Computed values

r2SCAN+D3(BJ) run on AlGaN₄Sc₂ [I4̄], neutral Al-site vacancy, 32-atom cell finished: total magnetic moment per cell = 1 μ_B, largest on-site spin moment = 0.196 μ_B
r2SCAN+rVV10 run on Ba₃CaFe₂O₉ [P3̄m1], Fe-site In, 1 in 4 (remark: doubtful: the moment doesn't fit the electron count, so bands are partly filled on this k-mesh) finished: total magnetic moment per cell = 2.125 μ_B, largest on-site spin moment = 2.418 μ_B
DFT (r2SCAN) run on dipotassium disulfide [P6̄2m], S-site N (site 1 of 2), 1 in 18 finished: total magnetic moment per cell = 1 μ_B, largest on-site spin moment = 0.466 μ_B
DFT (r2SCAN) run on CuGaCl2I2 [P1], neutral I vacancy (site 2 of 2), 36-atom cell finished: total magnetic moment per cell = 1 μ_B, largest on-site spin moment = 0.242 μ_B
r2SCAN+D3(BJ) run on SSeSi [C2/m], S-site As, 6.25% As finished: total magnetic moment per cell = 1 μ_B, largest on-site spin moment = 0.381 μ_B
revM11 run on gamma-lead tetragermanate, neutral Ge-site vacancy (site 1 of 3), 28-atom cell finished: total magnetic moment per cell = 0.000 μ_B, largest on-site spin moment = 0.389 μ_B
DFT (r2SCAN) run on Ba₄IrO₆ [R3̄c], Ir-site Pt, 1 in 4 finished: total magnetic moment per cell = 3 μ_B, largest on-site spin moment = 0.521 μ_B
OFR2 run on cobaltkieserite (CoH₂O₅S), O-site N (next to 1 H and 1 S), 5% N finished: total magnetic moment per cell = 13 μ_B, largest on-site spin moment = 2.796 μ_B
DFT (r2SCAN) run on wolframite-type scandium tantalate, Ta-site Hf, 25% Hf finished: total magnetic moment per cell = 1 μ_B, largest on-site spin moment = 0.157 μ_B
r2SCAN+rVV10 run on 6H-Ba₄O₉Ta₂ [P6₃/m], Ta-site Mn, 1 in 4 finished: total magnetic moment per cell = 2 μ_B, largest on-site spin moment = 1.858 μ_B
mTASK run on MoO₅Zr [C2/c], O-site H (site 2 of 3), 1 in 20 finished: total magnetic moment per cell = 0.998 μ_B, largest on-site spin moment = 0.914 μ_B
DFT (r2SCAN) run on As₅Ga₅InP [P2], Ga-site Cd (site 2 of 3), 1 in 10 (remark: doubtful) finished: total magnetic moment per cell = 0.331 μ_B, largest on-site spin moment = 0.045 μ_B
mBJ run on AuCsSe₂Zn [C2/m], neutral Cs-site vacancy, 30-atom cell (remark: doubtful) finished: total magnetic moment per cell = 0.319 μ_B, largest on-site spin moment = 0.038 μ_B
DFT (PBEsol) run on double perovskite strontium aluminum niobate, Nb-site Sc, 1 in 4 (remark: doubtful: the moment doesn't fit the electron count, so bands are partly filled on this k-mesh) finished: total magnetic moment per cell = 1.331 μ_B, largest on-site spin moment = 0.089 μ_B
DFT (LDA) run on Al₂InP₃ [R3], neutral P-site vacancy (site 1 of 4), 48-atom cell finished: total magnetic moment per cell = 1 μ_B, largest on-site spin moment = 0.209 μ_B
LDA+U run on ilmenite nickel(II) titanate, Ni-site Pd, 1 in 8 (remark: not the ground state; doubtful: a missing or small moment may come from starting with too little spin, or none) finished: total magnetic moment per cell = 14.03 μ_B
PBEsol+D3(BJ) run on Lu₄O₉Sr₃ [R3], neutral Lu-site vacancy (site 4 of 4), 32-atom cell finished: total magnetic moment per cell = 2.999 μ_B, largest on-site spin moment = 0.357 μ_B
DFT (r2SCAN) run on Cs2U2O7 [C2/m], Ba substituting for Cs, 25% Ba finished: total magnetic moment per cell = 1 μ_B, largest on-site spin moment = 0.388 μ_B
DFT (r2SCAN) run on CrRbSe₂ [R3̄m], neutral interstitial Rb, 28-atom cell finished: total magnetic moment per cell = 22 μ_B, largest on-site spin moment = 3.252 μ_B
HLE17 run on Al₂InN₅Sc₂ [I4mm], Sc-site Ti (site 2 of 2), 1 in 10 (remark: doubtful: the moment doesn't fit the electron count, so bands are partly filled on this k-mesh) finished: total magnetic moment per cell = 0.556 μ_B, largest on-site spin moment = 0.401 μ_B
DFT (r2SCAN) run on NaBTiO4 [I-4], Sr substituting for Na, 1 in 5 finished: total magnetic moment per cell = 1 μ_B, largest on-site spin moment = 0.708 μ_B
DFT (PBEsol) run on AsMnOZn [P4/nmm], neutral As-site vacancy, 32-atom cell (remark: doubtful) finished: total magnetic moment per cell = 0.676 μ_B
DFT (PBEsol) run on Ga₂Se₂Te [I4₁md], Te-site Bi, 1 in 6 finished: total magnetic moment per cell = 1 μ_B, largest on-site spin moment = 0.325 μ_B
r2SCAN+D3(BJ) run on In₄N₃P [Pm], neutral interstitial P, 32-atom cell finished: total magnetic moment per cell = 1 μ_B, largest on-site spin moment = 0.201 μ_B
DD-r2SCANH run on As₂Cs₂LiNa₃ [Pm], neutral Cs-site vacancy (site 2 of 2), 32-atom cell (remark: doubtful) finished: total magnetic moment per cell = 1 μ_B
DFT (PBEsol) run on BaHfN₂ [P4/nmm], N-site Ge (6-fold site), 1 in 16 (remark: doubtful: the moment doesn't fit the electron count, so bands are partly filled on this k-mesh) finished: total magnetic moment per cell = 0.556 μ_B, largest on-site spin moment = 0.157 μ_B
DFT (r2SCAN) run on C [P6/mmm], B substituting for C, 1 in 36 (remark: doubtful) finished: total magnetic moment per cell = 0.194 μ_B, largest on-site spin moment = 0.016 μ_B
DFT (PBEsol) run on Sr2CoCuP2 [P-6m2], neutral Sr vacancy, 24-atom cell (remark: doubtful) finished: total magnetic moment per cell = 3.368 μ_B
DFT (r2SCAN) run on zinc-blende ZnPo, neutral interstitial Zn, 32-atom cell finished: total magnetic moment per cell = 0.000 μ_B, largest on-site spin moment = 0.000 μ_B
DFT (r2SCAN) run on Cl₆IrLiNa₂ [R3], neutral Cu interstitial defect, 40-atom cell (remark: doubtful) finished: total magnetic moment per cell = 1 μ_B, largest on-site spin moment = 0.226 μ_B
HSE06+D3(BJ) run on BrI₂NbO [C2], Nb-site Sn, 16.7% Sn (remark: doubtful) finished: total magnetic moment per cell = 0.000 μ_B, largest on-site spin moment = 0.084 μ_B
AM05 run on Sr2Sb2O2S3 [C2/m], neutral Sb interstitial, 27-atom cell (remark: doubtful: the moment doesn't fit the electron count, so bands are partly filled on this k-mesh) finished: total magnetic moment per cell = 0.783 μ_B, largest on-site spin moment = 0.101 μ_B